Calculated properties

| Compound | Space group | System | Functional | Remark | Result |
|---|---|---|---|---|---|
| monoclinic Nb2Zr3CN4 | Cm | neutral Va_Zr (site 2 of 3), supercell size: 30 atoms | r²SCAN | - | average outward displacement of the defect's nearest neighbors 0.079 Å; max. displacement of host atoms 0.216 Å |
| monoclinic Sn3IrCa3(001) surface | C2/m | slab thickness = 14.3 Å | HSE06 | - | calculated band gap 0.00 eV |
| SrPdCuGe2 | I-4m2 | Zn substituting for Ge, 1 in 10 | r²SCAN | - | D(E) averaged from about 0.4 eV below to about 0.4 eV above EF 0.429 states/eV per atom |
| monoclinic Pd2Ti | C2/m | - | HISS | - | D(E) averaged from about 0.4 eV below to about 0.4 eV above EF 0.362 states/eV per atom |
| monoclinic Sn3GaPt2Ca2 | Cm | - | HSE06 | doubtful: it includes the strain energy of another functional's geometry | formation energy per atom -0.82 eV atom⁻¹ |
| monoclinic In2Sr3As4 | C2/m | neutral Va_Sr (5-fold site), supercell size: 27 atoms | r²SCAN | - | average outward displacement of the defect's nearest neighbors 0.008 Å; max. displacement of host atoms 0.119 Å |
| cubic TlLu3C | Pm-3m | Cl_C, 1-in-8 replacement | PBEsol | - | substitution energy E_sub -0.38 eV |
| rhombohedral MnCaF6 | R-3 | neutral Mn_Ca, 32-atom simulation cell, with respect to the elemental phases | HSE06 | doubtful: it includes the strain energy of another functional's geometry | formation energy E_f 3.87 eV |
| Sr2CrTaO6 | I4/m | Rb substituting for Sr, 1 in 8 | r2SCAN+rVV10 | not the ground state | M_tot per cell 11 μB; maximum spin magnetic moment on a single atom 2.318 μB |
| monoclinic Al3MoTi4 | Cm | neutral Va_Ti (next to 2 Al, 2 Mo and 8 Ti), 32-atom simulation cell, with respect to the elemental phases | PBEsol | - | formation energy E_f 2.63 eV |
| tetragonal RuRb2Cl4Br2 | I4/mmm | - | PBEsol | - | a-axis length 7.124 Å; lattice parameter c 9.847 Å; mass per unit volume 3.812 g/cm3; ⟨dNN⟩ 2.622 Å; mean interatomic distance between rubidium and its 12 nearest neighbouring atoms 3.539 Å |
| monoclinic AlAu8(100) surface | C2/m | slab thickness = 17.6 Å | r²SCAN | - | D(E) averaged from about 0.2 eV below to about 0.2 eV above EF 0.298 states/eV per atom |
| Ca3PtZn8 | R-3m | - | r²SCAN | - | a-axis length 5.384 Å; lattice parameter c 25.80 Å |
| willemite (Zn2SiO4) | - | Sb_Zn (site 2 of 2), 1-in-12 replacement | HSE06 | doubtful: differences from other cells or methods may come from unequal k-meshes, smearings or other settings | maximum spin magnetic moment on a single atom 0.165 μB |
| cubic W4NbZr | F-43m | Fe_W, 1-in-16 replacement | HSE06 | - | substitution energy E_sub 2.04 eV |
| trigonal Pd6S | P-31c | Sn_Pd, 1-in-36 replacement | r²SCAN | - | substitution energy E_sub -0.85 eV |
| monoclinic InAlPt3Pd3 | C2/m | - | PBEsol | - | vL (polycrystal) 4.580 km/s; speed of sound (shear waves, polycrystal) 2.184 km/s; Debye temperature ΘD from the average sound velocity 295.9 K |
| triclinic GaAlIn2Se4 | P1 | - | r²SCAN | - | V/N 27.9 Å³/atom |
| rhombohedral H3OBr | R3m | sheet, 3 monolayers | LDA | doubtful | ionization potential 7.74 eV |
| tetragonal Hf2Ge(101) surface | I4/mcm | slab thickness = 6.1 Å | r²SCAN | - | work function 3.41 eV |
| monoclinic CsSbF4(100) surface | C2 | slab thickness = 3.8 Å | mBEEF | - | ionization potential 7.22 eV |
| tetragonal MgRbAs | P4/nmm | - | r²SCAN | - | hole effective mass (harmonic mean over directions) 0.656 m0 |
| tetragonal RhV7 | I4/mmm | - | rMS-RPBEl | - | D(E) averaged from about 0.2 eV below to about 0.2 eV above EF 0.882 states/eV per atom |
| MgLaGa2Al | I-4m2 | - | PBEsol | - | C33 111.2 GPa; C44 45.16 GPa; Voigt-Reuss-Hill Poisson ratio ν_VRH 0.241; vL (polycrystal) 4.928 km/s; speed of sound (shear waves, polycrystal) 2.880 km/s; Debye temperature ΘD from the average sound velocity 345.3 K |
| monoclinic Au4Ti | C2/m | In_Au, 1-in-24 replacement | SevenNet-l3i5 (machine-learned potential) | - | substitution energy E_sub 0.12 eV |
| rhombohedral NiSrF6(11-20) surface | R-3m | slab thickness = 3.6 Å | r2SCAN-L | - | EA 6.72 eV |
| Ti3TaSn2 | P-3m1 | (10-10) surface, 16.1 Å film | HSE06 | doubtful: it includes the strain energy of another functional's geometry | γ_surf 1.84 J m⁻² |
| rhombohedral Si6C | R3m | neutral Si_i, 42-atom supercell, Si-rich conditions | SCAN+rVV10 | doubtful: it includes the strain energy of another functional's geometry | formation energy E_f 0.51 eV |
| Cu3Sn | Pm-3m | (111) surface, 6.6 Å film | rMS-RPBEl | doubtful | D(E) averaged from about 0.2 eV below to about 0.2 eV above EF 0.315 states/eV per atom |
| orthorhombic Li2RbCsBr4 | Imm2 | - | PBEsol | - | conduction-band effective mass 0.37 m0 |
| Cd4HgSe5 | I-4m2 | - | r²SCAN | - | hole effective mass (harmonic mean over directions) 0.175 m0 |
| orthorhombic Ag4Pd4CaSr3 | Pmm2 | - | PBEsol | - | bulk modulus B 79 GPa |